Computed values

* NiSi(111) slab with one W atom substituted at the Ni site 0.5 Å below its Ni/Si-terminated surface, lattice parameters b < a < c: rev-vdW-DF2 (remark: this method missed its lab check on pure metals) W-for-Ni substitutional energy E_subst (reference states: pure solid W, pure ferromagnetic solid Ni) 2.26 eV, E_segr from a like site at 4.0 Å depth to this site (negative if exothermic) 0.36 eV
* N in place of one Mo atom 1.1 Å below the Si-terminated tetragonal MoSi2(112) surface, N relaxes off the site: BEEF-vdW on rescaled rev-vdW-DF2 geometries (remark: the same calculation in rev-vdW-DF2 missed its lab check on pure metals) substitution energy of N for Mo (N referenced to gas-phase NH3 minus 3/2 H2, Mo to solid Mo) 3.08 eV, E_segr from a like site at 5.0 Å depth to this site (negative if exothermic) -2.14 eV
* Al-doped Rh(100) (one substitutional dopant, site 3.7 Å below the surface): rev-vdW-DF2 (remark: this method missed its lab check on pure metals) ΔE_sub (Al from Al(s), Rh to Rh(s)) -1.65 eV
* ferromagnetic Ni(111) slab with one Ga-for-Ni substitution 4.0 Å below the surface: r2SCAN+rVV10 on rescaled rev-vdW-DF2 geometries (remark: the same calculation in rev-vdW-DF2 missed its lab check on pure metals) substitution energy of Ga for Ni (Ga referenced to gas-phase GaH3 minus 3/2 H2, Ni to ferromagnetic bulk Ni) -2.51 eV
* copper incorporated at one Si lattice site 5.6 Å beneath the ZrSi2(021) surface (Si-terminated), axes c < a < b: BEEF-vdW on rescaled rev-vdW-DF2 geometries (remark: the same calculation in rev-vdW-DF2 missed its lab check on pure metals; run without spin, though it may be magnetic) ΔE_sub (Cu from Cu(s), Si to Si(s)) 0.91 eV
* indium incorporated at one Si lattice site 3.2 Å beneath the Mo3Si(110) surface (Si-terminated): BEEF-vdW on rescaled rev-vdW-DF2 geometries (remark: the same calculation in rev-vdW-DF2 missed its lab check on pure metals) substitution energy of In for Si (In referenced to gas-phase InH3 minus 3/2 H2, Si to solid Si) 0.19 eV
* Ta-doped Ru(0001) (one substitutional dopant, site 2.1 Å below the surface): rev-vdW-DF2 (remark: this method missed its lab check on pure metals) ΔE_sub (Ta from Ta(s), Ru to Ru(s)) -1.11 eV, E_segr from a like site at 4.2 Å depth to this site (negative if exothermic) -0.48 eV
* Hf in place of one Ir atom 0.7 Å below the stepped Ir(211) surface: r2SCAN+rVV10 on rescaled rev-vdW-DF2 geometries (remark: the same calculation in rev-vdW-DF2 missed its lab check on pure metals) ΔE_sub (Hf from Hf(s), Ir to Ir(s)) -3.27 eV, E_segr from a like site at 4.6 Å depth to this site (negative if exothermic) -0.82 eV
* single Cl-for-Sc substitution 2.6 Å under the mixed Al–Sc termination of Al3Sc(111), off-site relaxation of Cl: RPBE on rescaled rev-vdW-DF2 geometries (remark: the same calculation in rev-vdW-DF2 missed its lab check on pure metals) substitutional formation energy E_f (μ_Cl from gaseous HCl minus 1/2 H2, μ_Sc from bulk solid Sc) 3.43 eV, E_segr from a like site at 4.9 Å depth to this site (negative if exothermic) -1.11 eV
* substitutional Rh on the Zr site in amorphous Cu50Zr50, mean across local environments, one per site: r2SCAN (remark: not checked against measurements; a learned potential made the glass; only 1 site gave a value) substitutional defect formation energy (bulk Rh and bulk Zr reservoirs) -0.55 eV
* Ga substituting for one Al atom in the outermost atomic layer of Al-terminated RuAl(100): rev-vdW-DF2 (remark: this method missed its lab check on pure metals) substitution energy of Ga for Al (Ga referenced to gas-phase GaH3 minus 3/2 H2, Al to solid Al) -1.12 eV, E_segr from a like site at 5.8 Å depth to this site (negative if exothermic) -0.36 eV
* Ta in place of one Si atom in the top plane of the Si-terminated C54-TiSi2(111) surface, axes a < b < c: r2SCAN+rVV10 on rescaled rev-vdW-DF2 geometries (remark: the same calculation in rev-vdW-DF2 missed its lab check on pure metals; the clean surface is partly reconstructed) ΔE_sub (Ta from Ta(s), Si to Si(s)) 2.07 eV, E_segr from a like site at 4.4 Å depth to this site (negative if exothermic) 0.54 eV
* I in place of one Si atom 3.0 Å below the Si-terminated NiSi2(111) surface: r2SCAN+rVV10 on rescaled rev-vdW-DF2 geometries (remark: the same calculation in rev-vdW-DF2 missed its lab check on pure metals; a whole plane shifted sideways, so it may depend on the slab's size) substitutional formation energy E_f (μ_I from gaseous HI minus 1/2 H2, μ_Si from bulk solid Si) 4.54 eV, E_segr from a like site at 4.6 Å depth to this site (negative if exothermic) -0.20 eV
* antimony incorporated at one Si lattice site 1.9 Å beneath the NbSi2(10-12) surface (Si-terminated): RPBE on rescaled rev-vdW-DF2 geometries (remark: the same calculation in rev-vdW-DF2 missed its lab check on pure metals) substitution energy of Sb for Si (Sb referenced to gas-phase SbH3 minus 3/2 H2, Si to solid Si) 0.35 eV, E_segr from a like site at 4.1 Å depth to this site (negative if exothermic) -0.08 eV
* Cu_Ru in RuSi(110) (CsCl type, Ru/Si termination, depth 0.2 Å): r2SCAN+rVV10 on rescaled rev-vdW-DF2 geometries (remark: the same calculation in rev-vdW-DF2 missed its lab check on pure metals) ΔE_sub (Cu from Cu(s), Ru to Ru(s)) 1.16 eV, E_segr from a like site at 4.2 Å depth to this site (negative if exothermic) -1.33 eV
* Ru-doped Mo(110) (one substitutional dopant, site 4.4 Å below the surface): RPBE on rescaled rev-vdW-DF2 geometries (remark: the same calculation in rev-vdW-DF2 missed its lab check on pure metals) ΔE_sub (Ru from Ru(s), Mo to Mo(s)) 0.59 eV
* single W-for-Rh substitution 4.3 Å under the mixed Al–Rh termination of RhAl(110): rev-vdW-DF2 (remark: this method missed its lab check on pure metals) ΔE_sub (W from W(s), Rh to Rh(s)) 3.47 eV
* substitutional Ir on the Ta site in amorphous Ta4N, mean across local environments, one per site: RPBE on r2SCAN geometries (remark: not checked against measurements; a learned potential made the glass) substitutional defect formation energy (bulk Ir and bulk Ta reservoirs) -0.14 eV
* N in place of one Si atom 2.1 Å below the Sc-terminated ScSi(010) surface, axes c < a < b: r2SCAN+rVV10 on rescaled rev-vdW-DF2 geometries (remark: the same calculation in rev-vdW-DF2 missed its lab check on pure metals; run without spin, though it may be magnetic) substitution energy of N for Si (N referenced to gas-phase NH3 minus 3/2 H2, Si to solid Si) 1.36 eV, E_segr from a like site at 5.4 Å depth to this site (negative if exothermic) -0.41 eV
* W substituting for one Al atom in the top layer of Al/Ir-terminated IrAl(110): rev-vdW-DF2 (remark: this method missed its lab check on pure metals) ΔE_sub (W from W(s), Al to Al(s)) 2.42 eV, E_segr from a like site at 4.4 Å depth to this site (negative if exothermic) -0.84 eV
* titanium incorporated at one Si lattice site 3.1 Å beneath the PtSi(011) surface (Si-terminated), lattice parameters b < a < c: BEEF-vdW on rescaled rev-vdW-DF2 geometries (remark: the same calculation in rev-vdW-DF2 missed its lab check on pure metals) ΔE_sub (Ti from Ti(s), Si to Si(s)) 0.02 eV, E_segr from a like site at 5.1 Å depth to this site (negative if exothermic) -0.29 eV
* Pt in place of one Co atom 3.0 Å below the Co/Si-terminated CoSi(100) surface: rev-vdW-DF2 (remark: this method missed its lab check on pure metals; the clean slab may be magnetic) Pt-for-Co substitutional energy E_subst (reference states: pure solid Pt, pure ferromagnetic solid Co) 0.48 eV
* single As-for-W substitution 5.1 Å under the terminating Si plane of tetragonal WSi2(112): BEEF-vdW on rescaled rev-vdW-DF2 geometries (remark: the same calculation in rev-vdW-DF2 missed its lab check on pure metals) substitution energy of As for W (As referenced to gas-phase AsH3 minus 3/2 H2, W to solid W) 3.70 eV
* I-doped Nb(110) (one substitutional dopant, site 2.2 Å below the surface): rev-vdW-DF2 (remark: this method missed its lab check on pure metals) substitutional formation energy E_f (μ_I from gaseous HI minus 1/2 H2, μ_Nb from bulk solid Nb) 1.48 eV, E_segr from a like site at 4.6 Å depth to this site (negative if exothermic) 0.63 eV